Computed values

Cd$_5$SSe$_2$Te$_2$ (R3m, no. 160) by PET-OMAD-S (machine-learned potential) -> elastic constant C44 32.04 GPa, Poisson's ratio (Hill average) 0.329, longitudinal speed of sound in a polycrystal 3.639 km/s, transverse speed of sound in a polycrystal 1.838 km/s, elastic Debye temperature 213.9 K
In$_3$Ni$_2$RuMg$_3$ (P-62m, no. 189) by MACE-MPA-0 (machine-learned potential) -> elastic constant C44 24.79 GPa, Poisson's ratio (Hill average) 0.336, longitudinal speed of sound in a polycrystal 4.003 km/s, transverse speed of sound in a polycrystal 1.991 km/s, elastic Debye temperature 254.7 K
KMg2GaO4 (I-42m) by MACE-MPA-0 (machine-learned potential) -> elastic constant C44 52.45 GPa, Poisson's ratio (Hill average) 0.302, longitudinal speed of sound in a polycrystal 6.288 km/s, transverse speed of sound in a polycrystal 3.348 km/s, elastic Debye temperature 466.4 K
InAl4As4Bi (R3m) by PET-MAD-S 1.6+D3(BJ) (machine-learned potential) -> elastic constant C44 29.75 GPa, Poisson's ratio (Hill average) 0.277, longitudinal speed of sound in a polycrystal 4.653 km/s, transverse speed of sound in a polycrystal 2.583 km/s, elastic Debye temperature 291.8 K
half-Heusler BiCoHf by DFT-LDA -> elastic constant C44 61.15 GPa, Poisson's ratio (Hill average) 0.285, longitudinal speed of sound in a polycrystal 4.310 km/s, transverse speed of sound in a polycrystal 2.363 km/s, elastic Debye temperature 297.1 K
AlInScN$_3$ (P-3m1, no. 164) by PET-OMAD-S (machine-learned potential) -> elastic constant C44 121.4 GPa, Poisson's ratio (Hill average) 0.223, longitudinal speed of sound in a polycrystal 8.029 km/s, transverse speed of sound in a polycrystal 4.793 km/s, elastic Debye temperature 717.9 K
AgNiMg$_2$ (Fm-3m, no. 225) by GGA-PBEsol -> elastic constant C44 59.81 GPa, Poisson's ratio (Hill average) 0.331, longitudinal speed of sound in a polycrystal 4.708 km/s, transverse speed of sound in a polycrystal 2.364 km/s, elastic Debye temperature 315.4 K
KGeP (P6$_3$mc, no. 186) by PET-OMAD-S (machine-learned potential) -> elastic constant C44 23.94 GPa, Poisson's ratio (Hill average) 0.239, longitudinal speed of sound in a polycrystal 4.687 km/s, transverse speed of sound in a polycrystal 2.743 km/s, elastic Debye temperature 311.4 K
Ni$_2$Mn$_3$ (P4/mmm, no. 123) by PET-OMat-S (machine-learned potential) (remark: doubtful: it relaxed to a cell whose proportions differ from the given one's by over 8%) -> elastic constant C44 92.79 GPa, Poisson's ratio (Hill average) 0.304, longitudinal speed of sound in a polycrystal 5.097 km/s, transverse speed of sound in a polycrystal 2.707 km/s, elastic Debye temperature 390.9 K
WTiPd4 (P4/mmm) by PET-OMAD-S (machine-learned potential) -> elastic constant C44 93.51 GPa, Poisson's ratio (Hill average) 0.332, longitudinal speed of sound in a polycrystal 4.907 km/s, transverse speed of sound in a polycrystal 2.460 km/s, elastic Debye temperature 334.5 K
GaMg$_2$AgTe$_4$ (I-42m, no. 121) by PET-OMat-S (machine-learned potential) -> elastic constant C44 19.37 GPa, Poisson's ratio (Hill average) 0.325, longitudinal speed of sound in a polycrystal 3.476 km/s, transverse speed of sound in a polycrystal 1.771 km/s, elastic Debye temperature 184.0 K
RbGeAs (P3m1, no. 156) by PET-OMat-S (machine-learned potential) -> elastic constant C44 16.73 GPa, Poisson's ratio (Hill average) 0.269, longitudinal speed of sound in a polycrystal 3.459 km/s, transverse speed of sound in a polycrystal 1.944 km/s, elastic Debye temperature 206.7 K
PbSnSi (P3m1, no. 156) by SevenNet-l3i5 (machine-learned potential) (remark: doubtful: it relaxed to a cell whose proportions differ from the given one's by over 8%) -> elastic constant C44 8.91 GPa, Poisson's ratio (Hill average) 0.373, longitudinal speed of sound in a polycrystal 2.994 km/s, transverse speed of sound in a polycrystal 1.346 km/s, elastic Debye temperature 140.5 K
InPO4 (I41/amd) by PET-OMAD-S (machine-learned potential) -> elastic constant C44 67.90 GPa, Poisson's ratio (Hill average) 0.317, longitudinal speed of sound in a polycrystal 6.657 km/s, transverse speed of sound in a polycrystal 3.449 km/s, elastic Debye temperature 515.5 K
HfZn3 (Pm-3m) by DFT-LDA -> elastic constant C44 86.45 GPa, Poisson's ratio (Hill average) 0.315, longitudinal speed of sound in a polycrystal 4.398 km/s, transverse speed of sound in a polycrystal 2.288 km/s, elastic Debye temperature 307.8 K
CuPd$_4$Si$_3$ (P4/mmm, no. 123) by PET-MAD-S 1.6 (machine-learned potential) -> elastic constant C44 25.36 GPa, Poisson's ratio (Hill average) 0.430, longitudinal speed of sound in a polycrystal 4.654 km/s, transverse speed of sound in a polycrystal 1.629 km/s, elastic Debye temperature 230.5 K
W$_4$Ti$_5$ (P-3m1, no. 164) by PET-MAD-S 1.6 (machine-learned potential) -> elastic constant C44 10.04 GPa, Poisson's ratio (Hill average) 0.448, longitudinal speed of sound in a polycrystal 4.123 km/s, transverse speed of sound in a polycrystal 1.268 km/s, elastic Debye temperature 169.8 K
SnGe$_3$Si$_6$ (R3m, no. 160) by MACE-MPA-0 (machine-learned potential) -> elastic constant C44 32.96 GPa, Poisson's ratio (Hill average) 0.280, Vickers hardness (empirical estimate) 5.773 GPa, longitudinal speed of sound in a polycrystal 5.808 km/s, transverse speed of sound in a polycrystal 3.212 km/s, elastic Debye temperature 376.7 K
Ga$_2$In$_3$P$_2$As$_3$ (R3m, no. 160) by MACE-MPA-0 (machine-learned potential) -> elastic constant C44 22.50 GPa, Poisson's ratio (Hill average) 0.310, Vickers hardness (empirical estimate) 3.865 GPa, longitudinal speed of sound in a polycrystal 4.363 km/s, transverse speed of sound in a polycrystal 2.288 km/s, elastic Debye temperature 256.6 K
In$_2$CaAs$_2$ (R-3m, no. 166) by PET-OMAD-S (machine-learned potential) -> elastic constant C44 24.42 GPa, Poisson's ratio (Hill average) 0.257, longitudinal speed of sound in a polycrystal 4.046 km/s, transverse speed of sound in a polycrystal 2.315 km/s, elastic Debye temperature 257.5 K
SnGeSi$_8$ (R3m, no. 160) by GGA-PBEsol -> elastic constant C44 45.70 GPa, Poisson's ratio (Hill average) 0.253, Vickers hardness (empirical estimate) 7.310 GPa, longitudinal speed of sound in a polycrystal 6.757 km/s, transverse speed of sound in a polycrystal 3.885 km/s, elastic Debye temperature 461.7 K
SnZn$_2$GeAs$_4$ (I-4, no. 82) by GGA-PBEsol -> elastic constant C44 46.27 GPa, Poisson's ratio (Hill average) 0.267, longitudinal speed of sound in a polycrystal 4.518 km/s, transverse speed of sound in a polycrystal 2.546 km/s, elastic Debye temperature 293.7 K
Zn$_5$Mg$_2$Te$_7$ (R3m, no. 160) by PET-OMat-S (machine-learned potential) -> elastic constant C44 13.55 GPa, Poisson's ratio (Hill average) 0.314, longitudinal speed of sound in a polycrystal 3.576 km/s, transverse speed of sound in a polycrystal 1.861 km/s, elastic Debye temperature 197.4 K
MgHg3S4 (P3m1) by GGA-PBEsol -> elastic constant C44 13.59 GPa, Poisson's ratio (Hill average) 0.377, longitudinal speed of sound in a polycrystal 3.562 km/s, transverse speed of sound in a polycrystal 1.584 km/s, elastic Debye temperature 182.5 K